DFT results

When IrCl on Al/Ir-terminated IrAl(110) with 6.8 preadsorbed Al(CH₃) per nm² (A = 1.02 nm²) is calculated with rev-vdW-DF2, the shortest Ir–Al bond length between adsorbate and surface is 2.44 Å, the shortest adsorbate-surface Ir-Ir bond length is 2.92 Å and the d_Ir–Cl of the adsorbed species is 2.37 Å.